Computed values

crystal & space group & case & theory & average volume per atom [Å³/atom] \\
\hline
Mg$_4$PAsI$_2$ & P2/m & - & HISS+SOC & 24.2 \\
Li$_2$AlF$_5$ & P4/mmm & - & PET-MAD-S 1.6+D3(BJ) (machine-learned potential) & 11.9 \\
RbHS & P2$_1$/m & - & DFT (r2SCAN) & 26.6 \\
BaMg$_2$Ag$_2$ & I4/mmm & - & DFT (r2SCAN) & 26.6 \\
Hf2PtS6 & P-3m1 & -1% uniaxial strain along [11-20] & HSE06+D3 & 21.2 \\
LuCuAl & P6$_3$/mmc & - & DFT (LDA) & 17.4 \\
CuAuCdGeS$_3$Te & P1 & pressurized to 1 GPa & r2SCAN+D3(BJ) & 22.2 \\
Sc$_3$C$_2$ & R-3m & - & OFR2 & 16.5 \\